First-principles data

ThMo2O8 (space group P4/mcc), (102) surface
functional: r²SCAN
surface energy: 0.29 J/m²

orthorhombic CdHg2SeS2 (space group Imm2, No. 44), (132) slab
functional: r²SCAN
surface energy: 0.29 J/m²

trigonal AgSb2Se6 (space group P-31m, No. 162), (11-21) slab
functional: r2SCAN+rVV10
remark: perhaps lowered by a distortion
surface energy: 0.35 J/m²

tetragonal CoFe2 (space group I4/mmm, No. 139), (110) slab
functional: r²SCAN
surface energy: 2.69 J/m²

hexagonal AlNi2Mg3La3 (space group P-62m, No. 189), (10-12) slab, spin-unpolarized
functional: GGA-PBEsol
surface energy: 0.94 J/m²

rhombohedral Os4GeSi3 (space group R-3m, No. 166), (01-15) slab
functional: r²SCAN
surface energy: 1.88 J/m²

orthorhombic VCuRb2Te4 (space group Fddd, No. 70), (013) slab
functional: r2SCAN+rVV10
surface energy: 0.26 J/m²

trigonal Mg2SI2 (space group P-3m1, No. 164), (0001) slab
functional: r2SCAN+rVV10
surface energy: 0.12 J/m²

hexagonal NbKTe2 (space group P63/mmc, No. 194), (11-20) slab
functional: r2SCAN+rVV10
surface energy: 0.52 J/m²

monoclinic Mo3LiB8 (space group C2/m, No. 12), (20-1) slab
functional: r²SCAN
surface energy: 1.83 J/m²

rhombohedral BN (space group R3m, No. 160), (11-20) slab
functional: r2SCAN+rVV10
surface energy: 3.07 J/m²

Sr2ZnHfO5 (space group Ima2), (010) surface
functional: r²SCAN
surface energy: 1.15 J/m²

orthorhombic Pt11Ge6 (space group Amm2, No. 38), (101) slab
functional: r²SCAN
surface energy: 1.19 J/m²

monoclinic Sc2O3 (space group C2/m, No. 12), (10-1) slab
functional: r2SCAN+rVV10
surface energy: 1.36 J/m²

HfCu2 (space group I4/mmm), (103) surface
functional: r²SCAN
surface energy: 2.04 J/m²

trigonal Hf6MgN3S6 (space group P-31m, No. 162), (2-1-12) slab
functional: r²SCAN
surface energy: 0.75 J/m²

YScO3 (space group Pnma), (010) surface
functional: r²SCAN
surface energy: 1.43 J/m²

Sc6V7W2N5 (space group P4/nmm), (001) surface
functional: r²SCAN
surface energy: 1.14 J/m²

cubic Mo3CdCuNa3O12 (space group Ia-3, No. 206), (211) slab
functional: r²SCAN
remark: perhaps lowered by a distortion
surface energy: 0.55 J/m²

Pd5Pt4Bi (space group I4/mmm), (114) surface
functional: r²SCAN
surface energy: 1.53 J/m²

hexagonal Ni4LaB (space group P6/mmm, No. 191), (10-11) slab, spin-unpolarized
functional: r²SCAN
surface energy: 1.75 J/m²

BiZnO3 (space group R3), (0001) surface
functional: r²SCAN
remark: may be polar
surface energy: 0.56 J/m²

Be4TeO7 (space group P63mc), (10-12) surface
functional: r²SCAN
remark: may be polar
surface energy: 1.96 J/m²

orthorhombic Cu2O (space group Aem2, No. 39), (100) slab
functional: r2SCAN+U
surface energy: 1.01 J/m²